Computed values

Sc$_4$Zr$_5$ in No. 166 was studied in DFT-r2SCAN, where its V/N equals 23.9 Å³ per atom.

Ca$_3$Pd$_2$O$_6$ in No. 15 was studied in DFT-r2SCAN, where its V/N equals 12.6 Å³ per atom.

CrAl$_4$Si$_2$ in No. 63 was studied in DFT-r2SCAN, where its V/N equals 14.7 Å³ per atom.

Within DFT-r2SCAN, K$_2$AgAuTe$_2$ in No. 12 is found to have a V/N of 37.9 Å³ per atom.